Relaxed structures from a DFT study of these cases:
- an N vacancy with added H near the interface of Si2N2O on Si(001)
- an N vacancy near the interface of Si2N2O on Si(001)

They can include metastable forms and reference structures, such as a clean host or a free molecule. Learned potentials proposed many of the starting structures, and made any amorphous part.

A periodic cell (H9N49O25Si161), relaxed in r2SCAN:
244
Lattice="11.5491 0 0 0 11.5491 0 -0.0578 0.2343 28.0609" pbc="T T T"
O 7.361 7.515 0.08
N 11.332 0.236 0.167
N 3.511 3.336 0.376
Si 9.501 3.927 0.727
Si 6.553 11.51 0.696
Si 5.894 7.658 0.842
Si 1.385 0.339 0.897
Si 5.112 3.713 0.93
Si 1.368 7.782 0.903
Si 9.708 0.106 0.983
Si 10.48 7.814 0.992
Si 2.084 4.027 1.156
Si 1.898 9.813 2.047
Si 5.828 1.827 2.124
Si 9.626 5.879 2.088
Si 5.967 9.655 2.101
Si 5.588 5.732 2.175
Si 9.53 2.068 2.252
Si 9.757 9.679 2.251
Si 1.674 2.087 2.421
Si 1.925 5.991 2.365
Si 7.642 5.816 3.448
Si 3.899 9.754 3.381
Si 3.811 1.915 3.491
Si 7.635 1.991 3.606
Si 11.476 5.775 3.602
Si 7.787 9.613 3.574
Si 0.089 9.744 3.622
Si 11.359 2.038 3.749
Si 3.83 5.93 3.688
Si 3.832 3.88 4.871
Si 7.668 3.939 4.906
Si 7.678 7.699 4.919
Si 11.528 7.76 4.924
Si 3.863 7.891 4.92
Si 3.824 11.588 4.888
Si 7.695 11.574 4.917
Si 11.503 0.069 5.02
Si 11.47 3.943 5.055
Si 1.919 0.057 6.298
Si 1.924 3.883 6.274
Si 5.738 3.925 6.258
Si 9.535 3.927 6.349
Si 9.597 7.734 6.307
Si 1.919 7.771 6.276
Si 5.762 7.787 6.306
Si 5.75 11.593 6.26
Si 9.569 11.581 6.346
Si 5.748 1.989 7.614
Si 1.93 5.812 7.619
Si 5.726 5.826 7.649
Si 1.911 1.98 7.654
Si 9.564 1.98 7.678
Si 9.575 5.826 7.707
Si 1.888 9.681 7.66
Si 5.749 9.705 7.669
Si 9.563 9.656 7.695
Si 3.833 1.995 9
Si 7.635 1.974 9.028
Si 11.518 1.976 9.002
Si 0.002 5.778 8.993
Si 3.81 5.795 9.024
Si 7.636 5.81 9.049
Si 3.815 9.688 9.026
Si 11.519 9.665 9.026
Si 7.64 9.689 9.063
Si -0.008 7.697 10.333
Si 3.808 7.73 10.345
Si 3.818 0.095 10.372
Si -0.019 3.871 10.406
Si 3.797 3.875 10.422
Si 7.632 3.868 10.426
Si 7.622 7.741 10.384
Si 7.635 11.626 10.42
Si 11.515 11.614 10.369
Si 9.602 7.699 11.649
Si 1.895 0.126 11.731
Si 1.901 7.725 11.711
Si 5.691 7.695 11.737
Si 9.595 11.605 11.73
Si 5.7 3.848 11.81
Si 9.59 3.843 11.76
Si 1.879 3.859 11.827
Si 5.7 11.629 11.789
Si 9.535 5.81 13.042
Si 5.653 9.639 13.032
Si 9.623 9.619 12.976
Si 1.89 9.708 12.972
Si 1.9 5.832 13.128
Si 5.695 5.781 13.143
Si 9.633 1.924 13.174
Si 1.873 1.95 13.272
Si 5.692 1.963 13.26
Si 7.651 9.513 14.211
Si 0.005 9.77 14.324
Si 11.449 5.907 14.365
Si 3.721 9.652 14.4
Si 7.709 1.91 14.52
Si 7.643 5.744 14.462
Si 3.803 5.768 14.564
Si 3.772 1.917 14.723
Si 11.488 1.946 14.686
Si 11.468 7.897 15.647
Si 7.662 11.348 15.586
Si 7.55 7.714 15.727
Si 11.488 4.083 15.804
Si 3.671 7.77 15.806
Si 7.788 3.86 15.893
Si 3.76 11.393 15.979
Si 11.472 11.423 16.009
Si 3.772 3.914 16.095
Si 9.51 8.168 16.892
Si 5.854 10.686 16.895
Si 1.695 7.568 17.14
Si 5.609 8.173 17.058
Si 5.875 3.662 17.229
Si 9.371 11.1 17.159
Si 1.724 4.434 17.287
Si 9.703 4.379 17.303
Si 1.832 11.132 17.465
O 9.302 0.98 18.012
N 1.601 6.018 17.993
N 9.081 9.562 18.012
N 6.098 2.204 18.274
H 10.05 3.305 18.255
O 5.325 7.29 18.449
O 1.359 3.439 18.533
Si 9.747 6.539 18.465
N 6.311 4.706 18.611
Si 6.196 0.507 18.712
N 1.978 0.781 18.684
Si 1.574 9.107 18.931
N 8.266 7.148 19.133
Si 5.515 5.994 19.42
Si 8.885 1.476 19.488
Si 1.743 2.248 19.524
Si 6.671 3.286 19.5
Si 8.327 8.856 19.462
Si 1.115 6.45 19.626
N 11.016 6.951 19.637
N 4.894 11.244 19.592
Si 3.38 0.452 19.723
O 0.152 9.515 19.682
N 7.522 0.508 19.882
O 6.856 9.414 19.943
N 3.419 2.135 20.024
N 8.272 3.04 19.958
N 4.125 5.158 19.998
H 7.939 6.691 19.979
N 2.176 7.882 20.17
O 10.169 1.216 20.446
H 3.255 9.984 20.486
Si 10.92 8.401 20.612
Si 4.175 3.478 20.709
N 2.635 10.758 20.682
N 1.353 5.301 20.816
O 6.263 6.501 20.832
Si 5.567 10.054 20.758
O 5.768 3.175 20.866
N 9.318 8.873 20.884
N 0.857 2.503 21.036
Si 3.011 5.509 21.232
N 4.719 8.647 21.411
Si 7.496 0.391 21.597
Si 10.864 2.111 21.617
Si 8.453 3.309 21.674
Si 3.035 8.146 21.731
O 10.064 3.539 21.788
Si 1.394 3.922 21.854
N 3.113 3.938 21.922
N 6.019 11.194 21.998
H 7.72 4.491 22.102
Si 5.906 7.496 22.091
O 0.021 8.244 22.106
N 8.716 11.025 22.33
Si 8.732 9.337 22.427
Si 2.442 10.829 22.356
N 8.049 1.82 22.491
N 3.058 6.628 22.493
N 7.199 8.516 22.686
O 1.08 11.519 22.8
N 2.535 9.255 22.927
O 3.617 11.648 23.044
N 10.752 1.472 23.238
Si 5.178 0.328 23.301
Si 9.146 0.758 23.41
N 5.176 2.046 23.395
H 6.04 2.57 23.366
N 0.836 4.309 23.473
N 5.382 6.436 23.458
H 6.859 8.835 23.596
Si 11.122 8.091 23.674
O 7.943 6.098 23.843
Si 0.82 1.141 23.898
N 10.539 6.519 23.896
N 9.769 9.159 23.865
N 2.205 2.182 23.968
Si 3.776 6.016 23.979
Si 3.883 2.634 24.309
Si 11.325 5.138 24.435
N 3.522 4.355 24.471
Si 6.528 6.005 24.603
Si 2.187 9.352 24.596
Si 1.913 3.727 24.707
Si 9.212 5.975 24.793
N 0.879 8.212 24.805
H 1.728 10.679 24.882
N 5.549 11.369 24.88
N 8.552 11.599 24.9
N 9.877 4.388 25.015
O 6.563 4.509 25.23
Si 9.24 10.06 25.247
H 5.276 10.441 25.182
N 3.205 6.826 25.397
O 0.59 0.747 25.458
O 3.451 9.338 25.693
O 6.442 7.156 25.76
N 0.67 5.562 25.893
Si 1.51 7.012 25.87
N 4.131 2.081 25.973
Si 5.444 1.006 26.104
O 8.111 9.215 26.074
N 6.881 1.99 26.157
O 8.925 6.713 26.215
N 9.805 1.768 26.332
O 10.443 10.509 26.257
Si 8.27 1.003 26.368
N 1.646 3.268 26.36
Si 9.767 3.466 26.448
Si 10.991 0.501 26.54
Si 6.887 3.658 26.602
Si 7.716 7.739 26.584
Si 3.549 7.996 26.629
Si 2.951 2.442 27.158
Si 0.803 4.445 27.278
N 8.378 3.921 27.369
N 1.988 7.723 27.377
O 5.435 11.711 27.505
O 5.781 4.25 27.581
H 10.02 8.188 27.64
N 10.793 4.005 27.704
O 4.717 8.074 27.709
O 2.409 1.022 27.794
N 8.148 0.299 28.002

A periodic cell (H9N49O25Si161), relaxed in r2SCAN:
244
Lattice="11.5491 0 0 0 11.5491 0 -0.0578 0.2343 28.0609" pbc="T T T"
N 11.334 0.226 0.149
O 7.371 7.502 0.094
N 3.508 3.342 0.364
Si 9.494 3.9 0.716
Si 6.545 11.477 0.654
Si 1.384 0.338 0.889
Si 5.113 3.704 0.916
Si 5.901 7.649 0.851
Si 1.37 7.789 0.898
Si 9.71 0.095 0.973
Si 10.481 7.811 0.99
Si 2.081 4.028 1.149
Si 1.898 9.818 2.046
Si 5.816 1.807 2.094
Si 9.626 5.867 2.071
Si 5.967 9.652 2.098
Si 9.527 2.055 2.248
Si 5.591 5.721 2.17
Si 9.761 9.677 2.251
Si 1.67 2.088 2.413
Si 1.927 5.995 2.357
Si 7.646 5.817 3.441
Si 3.901 9.762 3.381
Si 3.809 1.917 3.483
Si 7.623 1.984 3.588
Si 11.476 5.78 3.593
Si 7.789 9.622 3.572
Si 0.091 9.753 3.622
Si 11.358 2.044 3.745
Si 3.832 5.933 3.682
Si 3.828 0.049 4.891
Si 3.833 3.885 4.867
Si 7.667 3.937 4.893
Si 7.681 7.704 4.913
Si 11.529 7.767 4.919
Si 3.867 7.897 4.915
Si 7.695 11.582 4.918
Si 11.506 0.079 5.021
Si 11.472 3.952 5.05
Si 1.922 0.074 6.302
Si 5.755 0.062 6.267
Si 1.925 3.897 6.272
Si 5.741 3.938 6.255
Si 9.534 3.938 6.342
Si 9.599 7.749 6.303
Si 1.921 7.786 6.272
Si 5.766 7.803 6.303
Si 9.572 11.598 6.348
Si 5.758 2.012 7.624
Si 1.932 5.829 7.617
Si 5.729 5.844 7.645
Si 1.916 2 7.659
Si 9.571 1.999 7.682
Si 9.577 5.842 7.7
Si 1.892 9.697 7.66
Si 5.756 9.721 7.672
Si 9.568 9.673 7.695
Si 3.839 2.024 9.005
Si 7.649 2.007 9.042
Si 11.523 2.002 9.009
Si 0.003 5.803 8.991
Si 3.814 5.82 9.022
Si 7.64 5.839 9.045
Si 3.821 9.711 9.027
Si 11.523 9.687 9.028
Si 7.649 9.714 9.068
Si -0.004 7.721 10.338
Si 3.813 7.754 10.347
Si 3.825 0.122 10.373
Si 7.647 0.104 10.429
Si 11.522 0.089 10.373
Si -0.013 3.903 10.412
Si 3.803 3.909 10.427
Si 7.646 3.913 10.437
Si 7.632 7.765 10.389
Si 1.903 0.158 11.734
Si 5.699 7.725 11.737
Si 9.609 7.732 11.664
Si 1.907 7.757 11.715
Si 9.607 11.639 11.744
Si 5.707 0.111 11.791
Si 1.884 3.903 11.835
Si 5.71 3.887 11.813
Si 9.604 3.907 11.78
Si 9.633 9.65 12.993
Si 1.896 9.741 12.976
Si 5.659 9.668 13.031
Si 1.912 5.875 13.146
Si 9.579 5.869 13.095
Si 9.632 1.979 13.17
Si 5.713 5.818 13.152
Si 1.874 1.991 13.268
Si 5.693 2 13.257
Si 7.652 9.543 14.219
Si 0.018 9.817 14.336
Si 11.5 6.01 14.444
Si 3.731 9.682 14.402
Si 7.707 1.938 14.517
Si 7.66 5.781 14.479
Si 3.82 5.81 14.573
Si 3.772 1.95 14.719
Si 11.484 2.023 14.673
Si 7.625 11.379 15.594
Si 7.585 7.751 15.743
Si -0.025 4.147 15.833
Si 3.707 7.809 15.822
Si 0.045 8.013 15.765
Si 7.788 3.882 15.896
Si 3.718 11.429 15.969
Si 11.432 11.513 15.966
Si 3.786 3.95 16.094
Si 9.561 8.231 16.885
Si 5.812 10.713 16.901
Si 5.635 8.186 17.079
Si 9.348 11.144 17.144
Si 5.875 3.669 17.236
Si 9.707 4.396 17.296
Si 1.769 4.506 17.32
Si 1.845 7.735 17.327
Si 1.747 11.198 17.41
O 9.28 1.025 17.997
N 9.083 9.602 18.014
N 1.67 6.099 18.055
N 6.085 2.212 18.285
H 10.049 3.355 18.285
Si 9.73 6.556 18.416
O 5.309 7.29 18.469
N 1.961 0.854 18.621
O 1.414 3.533 18.59
N 6.293 4.708 18.623
Si 6.163 0.516 18.728
N 8.244 7.163 19.067
Si 1.665 9.441 19.209
Si 5.5 5.986 19.436
Si 8.285 8.866 19.42
Si 8.863 1.483 19.483
Si 1.755 2.273 19.518
Si 6.652 3.29 19.515
Si 1.056 6.387 19.647
N 10.984 6.938 19.637
N 4.861 11.245 19.61
Si 3.305 0.373 19.701
O 0.094 9.517 19.743
N 7.513 0.498 19.876
H 7.904 6.692 19.9
O 6.816 9.405 19.895
N 8.253 3.04 19.977
N 4.103 5.167 20.038
N 3.404 2.079 20.058
O 10.149 1.203 20.434
N 2.047 7.864 20.417
N 2.486 10.549 20.439
Si 10.819 8.391 20.584
Si 4.148 3.437 20.725
Si 5.532 10.037 20.722
O 6.31 6.452 20.837
O 5.748 3.177 20.876
N 1.314 5.3 20.882
N 9.236 8.833 20.874
N 0.837 2.489 21.028
H 1.325 7.99 21.163
Si 2.989 5.491 21.281
N 4.797 8.578 21.407
Si 7.509 0.347 21.588
Si 10.851 2.081 21.61
Si 8.439 3.279 21.695
O 10.05 3.506 21.811
Si 3.2 8.136 21.822
Si 1.367 3.887 21.871
N 3.082 3.91 21.932
N 6.054 11.122 21.985
H 7.702 4.448 22.148
Si 5.97 7.433 22.108
O -0.039 8.235 22.085
Si 2.39 10.756 22.113
N 8.742 10.991 22.316
Si 8.721 9.309 22.438
N 8.047 1.777 22.495
O 3.606 11.707 22.543
N 3.083 6.604 22.552
N 7.222 8.467 22.728
O 1.085 11.422 22.766
N 2.601 9.277 22.91
Si 5.089 0.312 23.161
N 10.764 1.413 23.22
N 5.156 2.022 23.35
Si 9.149 0.718 23.406
H 6.055 2.485 23.385
N 0.829 4.252 23.5
N 5.408 6.386 23.474
H 6.867 8.781 23.633
Si 11.126 8.076 23.686
Si 0.837 1.055 23.861
O 7.964 6.064 23.863
N 10.561 6.5 23.907
N 9.773 9.133 23.87
N 2.228 2.101 23.962
Si 3.8 5.966 24.019
Si 3.899 2.602 24.305
N 3.517 4.305 24.471
Si 11.343 5.117 24.46
Si 6.549 5.948 24.618
Si 2.224 9.375 24.574
Si 1.915 3.644 24.695
Si 9.234 5.953 24.809
N 0.922 8.213 24.77
N 5.329 11.353 24.77
H 1.81 10.707 24.889
N 8.521 11.55 24.889
N 9.892 4.366 25.021
H 5.177 10.399 25.072
O 6.568 4.441 25.209
Si 9.227 10.024 25.25
O 0.583 0.694 25.429
N 3.225 6.773 25.434
O 3.487 9.29 25.661
O 6.454 7.079 25.793
N 0.653 5.58 25.921
Si 1.523 7.01 25.87
Si 5.411 0.949 26.048
N 4.14 2.076 25.977
N 6.862 1.928 26.122
O 8.094 9.172 26.062
O 8.946 6.689 26.232
N 9.8 1.73 26.296
O 10.428 10.48 26.257
Si 8.264 0.965 26.353
N 1.634 3.248 26.352
Si 9.769 3.426 26.439
Si 10.99 0.47 26.522
Si 6.878 3.595 26.587
Si 7.721 7.699 26.599
Si 3.564 7.973 26.633
Si 2.954 2.44 27.154
Si 0.795 4.434 27.273
N 8.371 3.861 27.356
N 1.992 7.745 27.369
O 5.465 11.616 27.427
O 5.785 4.216 27.563
H 10.019 8.198 27.64
N 10.79 3.966 27.698
O 4.73 8.068 27.713
O 2.418 1.017 27.79
N 8.151 0.279 27.991

A periodic cell (H9N49O25Si161), relaxed in r2SCAN:
244
Lattice="11.5491 0 0 0 11.5491 0 -0.0578 0.2343 28.0609" pbc="T T T"
O 7.377 7.484 0.1
N 11.333 0.23 0.153
N 3.509 3.347 0.36
Si 9.493 3.9 0.709
Si 6.542 11.48 0.656
Si 1.385 0.342 0.888
Si 5.114 3.705 0.915
Si 5.908 7.636 0.856
Si 1.378 7.783 0.901
Si 9.709 0.098 0.977
Si 10.487 7.811 0.99
Si 2.081 4.031 1.146
Si 1.901 9.82 2.042
Si 5.815 1.811 2.096
Si 9.628 5.868 2.07
Si 5.969 9.649 2.094
Si 9.527 2.061 2.249
Si 5.595 5.717 2.179
Si 9.764 9.678 2.251
Si 1.671 2.094 2.413
Si 1.928 5.993 2.363
Si 7.652 5.82 3.445
Si 3.903 9.767 3.378
Si 3.809 1.924 3.484
Si 7.624 1.992 3.589
Si 11.476 5.785 3.597
Si 7.791 9.627 3.57
Si 0.095 9.76 3.621
Si 11.359 2.054 3.746
Si 3.834 5.936 3.686
Si 3.83 0.055 4.888
Si 3.834 3.891 4.872
Si 7.671 3.944 4.899
Si 7.684 7.711 4.913
Si 11.533 7.775 4.919
Si 3.869 7.904 4.914
Si 7.698 11.589 4.916
Si 11.509 0.087 5.02
Si 11.473 3.96 5.056
Si 1.925 0.084 6.3
Si 5.756 0.072 6.264
Si 9.575 0.059 6.347
Si 1.927 3.908 6.277
Si 5.743 3.948 6.258
Si 1.925 7.796 6.273
Si 5.769 7.813 6.302
Si 9.603 7.761 6.303
Si 9.537 3.95 6.351
Si 5.76 2.021 7.622
Si 1.936 5.842 7.621
Si 5.732 5.856 7.646
Si 1.919 2.009 7.66
Si 9.573 2.009 7.684
Si 9.58 5.859 7.706
Si 1.896 9.709 7.66
Si 5.758 9.732 7.67
Si 9.571 9.686 7.696
Si 3.843 2.036 9.006
Si 7.648 2.019 9.04
Si 11.527 2.015 9.01
Si 0.009 5.821 8.997
Si 3.819 5.837 9.026
Si 7.64 5.861 9.049
Si 3.824 9.725 9.028
Si 11.528 9.702 9.029
Si 7.649 9.73 9.066
Si 0.002 7.742 10.345
Si -0.021 0.103 10.374
Si 3.831 0.136 10.376
Si 7.647 0.118 10.428
Si -0.007 3.917 10.411
Si 3.81 3.923 10.427
Si 7.653 3.929 10.43
Si 3.818 7.772 10.352
Si 7.625 7.789 10.396
Si 9.609 0.103 11.737
Si 1.909 0.175 11.737
Si 9.608 7.748 11.659
Si 1.917 7.78 11.725
Si 5.711 0.131 11.797
Si 1.892 3.921 11.833
Si 5.721 3.915 11.808
Si 9.608 3.915 11.775
Si 5.693 7.761 11.757
Si 9.624 9.665 12.988
Si 1.903 9.766 12.991
Si 1.915 5.891 13.146
Si 9.574 5.88 13.08
Si 5.646 9.705 13.068
Si 5.718 2.03 13.248
Si 9.644 1.986 13.165
Si 5.715 5.842 13.153
Si 1.887 2.01 13.267
Si 7.654 9.559 14.232
Si 0.009 9.819 14.326
Si 11.49 6.015 14.424
Si 7.727 1.953 14.52
Si 7.663 5.796 14.475
Si 3.712 9.743 14.459
Si 3.823 5.849 14.573
Si 3.801 2.016 14.701
Si 11.496 2.031 14.67
Si 7.66 11.396 15.608
Si 7.593 7.759 15.75
Si 0.023 8.008 15.745
Si 11.514 4.157 15.817
Si 3.693 7.839 15.837
Si 7.81 3.9 15.893
Si 3.789 11.548 16.012
Si 11.47 11.51 15.96
Si 3.796 3.992 16.095
Si 9.564 8.218 16.908
Si 5.851 10.709 16.915
Si 5.638 8.182 17.076
Si 5.895 3.671 17.22
Si 9.383 11.135 17.163
Si 9.72 4.415 17.309
Si 1.752 4.52 17.298
Si 1.806 7.712 17.303
Si 1.819 11.151 17.365
O 9.319 1.008 18.029
N 1.639 6.088 18.042
N 9.102 9.601 18.028
N 6.107 2.198 18.255
H 10.048 3.342 18.27
O 1.394 3.453 18.5
Si 9.767 6.567 18.468
O 5.33 7.27 18.452
N 6.326 4.694 18.616
Si 6.165 0.51 18.738
N 1.561 0.696 18.864
N 8.269 7.166 19.104
Si 1.761 9.25 19.27
Si 5.509 5.965 19.418
H 0.849 11.691 19.353
Si 8.868 1.471 19.503
Si 6.664 3.266 19.495
Si 8.328 8.868 19.457
Si 1.658 2.297 19.554
N 4.861 11.246 19.635
Si 1.115 6.461 19.68
N 11.02 6.961 19.663
O 0.176 9.534 19.734
Si 3.292 0.302 19.777
N 7.512 0.493 19.887
N 3.341 2.041 19.879
H 7.917 6.696 19.933
O 6.843 9.399 19.922
N 8.256 3.028 19.987
N 4.111 5.108 19.971
N 2.167 7.812 20.285
O 10.157 1.203 20.459
N 2.519 10.475 20.484
Si 4.128 3.396 20.622
Si 10.924 8.41 20.626
Si 5.532 9.996 20.745
O 5.71 3.082 20.818
N 1.342 5.272 20.834
O 6.275 6.434 20.833
N 9.316 8.861 20.882
N 0.805 2.506 21.055
Si 3.016 5.459 21.23
N 4.758 8.568 21.414
Si 7.498 0.332 21.6
Si 10.823 2.094 21.653
Si 8.411 3.271 21.708
O 10.019 3.513 21.845
Si 3.093 8.102 21.754
N 3.092 3.846 21.863
Si 1.373 3.908 21.868
N 6.044 11.11 21.992
H 7.642 4.427 22.142
Si 5.935 7.436 22.097
O 0.022 8.264 22.126
Si 2.393 10.71 22.158
N 8.731 10.982 22.329
Si 8.739 9.296 22.435
N 8.037 1.766 22.505
N 3.086 6.563 22.507
O 3.594 11.718 22.52
N 7.228 8.451 22.694
O 1.08 11.413 22.764
N 2.62 9.239 22.939
Si 5.077 0.302 23.163
N 10.757 1.405 23.243
Si 9.136 0.705 23.421
N 5.155 2.009 23.351
H 6.055 2.471 23.386
N 0.835 4.261 23.491
N 5.404 6.39 23.472
H 6.883 8.761 23.606
Si 11.14 8.087 23.693
Si 0.837 1.039 23.87
O 7.964 6.059 23.861
N 10.567 6.507 23.906
N 9.767 9.128 23.884
N 2.22 2.094 23.959
Si 3.792 5.968 23.99
Si 3.897 2.601 24.295
N 3.511 4.301 24.436
Si 11.346 5.124 24.455
Si 6.545 5.948 24.612
Si 2.24 9.359 24.593
Si 1.914 3.642 24.686
Si 9.238 5.958 24.804
N 0.912 8.231 24.809
N 5.304 11.346 24.773
H 1.865 10.714 24.873
N 8.509 11.543 24.901
N 9.896 4.367 25.015
H 5.152 10.394 25.081
O 6.561 4.439 25.203
Si 9.218 10.017 25.26
O 0.586 0.673 25.437
N 3.217 6.772 25.413
O 3.49 9.284 25.698
O 6.454 7.071 25.794
N 0.651 5.578 25.918
Si 1.52 7.009 25.875
Si 5.405 0.95 26.045
N 4.138 2.083 25.971
N 6.859 1.927 26.12
O 8.084 9.17 26.077
O 8.95 6.689 26.229
N 9.8 1.728 26.293
N 1.635 3.251 26.345
O 10.415 10.479 26.27
Si 8.261 0.966 26.358
Si 9.77 3.426 26.432
Si 10.986 0.465 26.526
Si 6.876 3.596 26.581
Si 7.721 7.69 26.602
Si 3.571 7.948 26.637
Si 2.954 2.445 27.15
N 8.372 3.861 27.348
Si 0.795 4.435 27.269
N 2.006 7.712 27.382
O 5.463 11.621 27.427
O 5.788 4.219 27.564
H 10.024 8.2 27.641
N 10.79 3.964 27.693
O 4.737 8.035 27.718
O 2.417 1.024 27.791
N 8.149 0.285 27.997

A periodic cell (H9N49O25Si161), relaxed in r2SCAN:
244
Lattice="11.5491 0 0 0 11.5491 0 -0.0578 0.2343 28.0609" pbc="T T T"
O 7.366 7.501 0.095
N 11.329 0.231 0.154
N 3.503 3.346 0.368
Si 9.488 3.905 0.713
Si 6.54 11.484 0.657
Si 5.896 7.648 0.85
Si 1.38 0.342 0.888
Si 5.107 3.707 0.918
Si 1.367 7.787 0.903
Si 9.704 0.097 0.972
Si 10.478 7.81 0.991
Si 2.075 4.031 1.15
Si 1.894 9.819 2.045
Si 5.812 1.81 2.097
Si 9.621 5.868 2.073
Si 5.963 9.652 2.096
Si 9.522 2.058 2.247
Si 5.588 5.722 2.172
Si 9.756 9.677 2.249
Si 1.666 2.09 2.414
Si 1.923 5.994 2.363
Si 7.642 5.814 3.442
Si 3.897 9.759 3.379
Si 3.805 1.915 3.483
Si 7.619 1.983 3.589
Si 11.471 5.777 3.595
Si 7.784 9.619 3.57
Si 0.087 9.751 3.62
Si 11.353 2.042 3.744
Si 3.829 5.93 3.685
Si 3.824 0.045 4.888
Si 3.83 3.88 4.868
Si 7.663 3.934 4.895
Si 7.677 7.702 4.912
Si 11.526 7.765 4.918
Si 3.863 7.894 4.915
Si 7.691 11.579 4.916
Si 11.501 0.076 5.019
Si 11.468 3.948 5.05
Si 1.918 0.068 6.299
Si 5.75 0.055 6.264
Si 1.921 3.891 6.272
Si 5.738 3.931 6.256
Si 9.532 3.933 6.342
Si 9.596 7.745 6.301
Si 1.918 7.78 6.271
Si 5.763 7.797 6.303
Si 9.568 11.592 6.345
Si 5.753 2.001 7.621
Si 1.929 5.823 7.615
Si 5.727 5.837 7.645
Si 1.912 1.992 7.656
Si 9.567 1.993 7.678
Si 9.575 5.837 7.698
Si 1.888 9.691 7.658
Si 5.752 9.716 7.671
Si 9.565 9.668 7.693
Si 3.834 2.013 9.003
Si 7.645 1.995 9.035
Si 11.519 1.992 9.005
Si 0.001 5.794 8.99
Si 3.811 5.811 9.021
Si 7.638 5.83 9.043
Si 3.816 9.703 9.026
Si 11.519 9.68 9.027
Si 7.645 9.706 9.066
Si -0.008 7.713 10.335
Si 3.81 7.745 10.345
Si 3.821 0.112 10.375
Si 7.65 0.096 10.426
Si -0.017 3.892 10.408
Si 3.801 3.896 10.424
Si 7.642 3.898 10.429
Si 7.628 7.756 10.386
Si 11.519 11.63 10.371
Si 1.896 0.145 11.735
Si 1.904 7.748 11.712
Si 5.696 7.717 11.736
Si 9.605 7.721 11.659
Si 9.608 11.625 11.747
Si 5.71 0.103 11.783
Si 1.881 3.886 11.829
Si 5.709 3.877 11.807
Si 9.598 3.882 11.771
Si 9.636 9.634 12.997
Si 1.894 9.728 12.979
Si 5.666 9.664 13.026
Si 5.704 5.807 13.148
Si 9.556 5.846 13.072
Si 1.907 5.859 13.134
Si 5.703 1.99 13.249
Si 9.637 1.962 13.177
Si 1.873 1.978 13.27
Si 7.654 9.536 14.22
Si 0.019 9.787 14.348
Si 11.478 5.975 14.403
Si 3.74 9.693 14.39
Si 7.712 1.924 14.522
Si 7.649 5.771 14.474
Si 3.808 5.809 14.568
Si 3.784 1.93 14.703
Si 11.489 1.985 14.69
Si 7.644 11.367 15.602
Si 7.568 7.74 15.74
Si -0.004 7.944 15.736
Si 11.472 4.137 15.82
Si 3.696 7.821 15.799
Si 7.778 3.875 15.894
Si 3.737 11.428 15.974
Si 11.457 11.468 15.998
Si 3.791 3.929 16.07
Si 9.533 8.206 16.898
Si 5.828 10.71 16.906
Si 5.622 8.188 17.073
Si 5.874 3.661 17.244
Si 9.362 11.124 17.163
Si 1.745 4.401 17.263
Si 9.685 4.394 17.316
Si 1.808 7.811 17.264
Si 1.792 11.164 17.439
O 9.292 1.008 18.011
N 9.083 9.582 18.024
N 1.863 6.066 18.087
N 6.084 2.208 18.288
H 10.052 3.33 18.27
H 2.845 6.018 18.411
Si 9.735 6.556 18.45
O 5.298 7.272 18.449
O 1.391 3.488 18.565
N 6.307 4.706 18.621
Si 6.166 0.509 18.739
N 1.948 0.82 18.652
N 8.253 7.151 19.115
Si 1.721 9.383 19.296
Si 5.519 5.987 19.439
Si 8.871 1.476 19.494
Si 1.744 2.25 19.532
Si 6.66 3.286 19.515
Si 8.307 8.86 19.458
N 11.025 6.971 19.605
N 4.867 11.239 19.613
Si 3.309 0.357 19.724
Si 1.109 6.523 19.748
O 0.132 9.553 19.751
N 7.515 0.498 19.882
O 6.83 9.401 19.923
N 8.259 3.037 19.976
N 4.096 5.161 19.989
H 7.931 6.69 19.962
N 3.4 2.072 20.053
N 2.156 7.875 20.269
O 10.158 1.211 20.444
N 2.509 10.552 20.487
Si 10.9 8.418 20.617
Si 4.147 3.429 20.713
Si 5.522 10.025 20.741
O 6.281 6.465 20.846
O 5.747 3.184 20.871
N 1.342 5.313 20.86
N 9.29 8.837 20.886
N 0.837 2.509 21.034
Si 3.014 5.504 21.271
N 4.749 8.598 21.421
Si 7.502 0.347 21.596
Si 10.853 2.095 21.622
Si 8.438 3.282 21.697
O 10.048 3.519 21.813
Si 3.083 8.155 21.758
Si 1.378 3.913 21.866
N 3.099 3.921 21.922
N 6.043 11.135 21.99
H 7.697 4.453 22.139
Si 5.924 7.466 22.11
O 0.002 8.23 22.109
Si 2.39 10.764 22.155
N 8.737 10.994 22.32
Si 8.729 9.308 22.438
N 8.045 1.782 22.496
N 3.072 6.622 22.527
O 3.598 11.726 22.587
N 7.212 8.481 22.709
O 1.077 11.448 22.775
N 2.583 9.28 22.93
Si 5.088 0.323 23.177
N 10.758 1.43 23.231
Si 9.147 0.723 23.408
N 5.157 2.035 23.358
H 6.056 2.499 23.401
N 0.83 4.274 23.491
N 5.393 6.405 23.474
H 6.853 8.824 23.603
Si 11.131 8.083 23.684
Si 0.834 1.075 23.872
O 7.954 6.073 23.861
N 10.553 6.509 23.909
N 9.769 9.137 23.875
N 2.221 2.125 23.964
Si 3.782 5.996 24.002
Si 3.894 2.623 24.304
N 3.511 4.328 24.465
Si 11.335 5.127 24.455
Si 6.536 5.964 24.613
Si 2.212 9.379 24.586
Si 1.912 3.67 24.696
Si 9.225 5.962 24.805
N 0.904 8.226 24.796
N 5.336 11.361 24.783
H 1.8 10.715 24.897
N 8.519 11.557 24.891
N 9.885 4.372 25.018
H 5.162 10.412 25.087
O 6.558 4.457 25.211
Si 9.225 10.03 25.251
O 0.582 0.714 25.44
N 3.211 6.792 25.425
O 3.47 9.308 25.686
O 6.446 7.094 25.79
N 0.65 5.581 25.917
Si 1.512 7.018 25.875
N 4.136 2.091 25.977
Si 5.406 0.963 26.053
N 6.859 1.939 26.125
O 8.094 9.183 26.073
O 8.938 6.694 26.231
N 9.794 1.738 26.302
O 10.426 10.49 26.259
Si 8.259 0.973 26.353
N 1.632 3.259 26.353
Si 9.763 3.435 26.437
Si 10.985 0.48 26.525
Si 6.873 3.608 26.585
Si 7.716 7.706 26.597
Si 3.555 7.979 26.636
Si 2.948 2.448 27.153
Si 0.79 4.441 27.273
N 8.366 3.873 27.355
N 1.989 7.734 27.38
O 5.455 11.634 27.436
O 5.781 4.223 27.567
H 10.019 8.196 27.64
N 10.784 3.974 27.698
O 4.722 8.063 27.717
O 2.412 1.024 27.791
N 8.144 0.284 27.992
